Crystal, Symmetry, Theory, Density of states within about 0.2 eV of the Fermi level [states/eV per atom], Mean Fermi velocity [10⁵ m/s]
NiAs-type PtBi, P63/mmc, DFT-LDA, 0.457, 9.004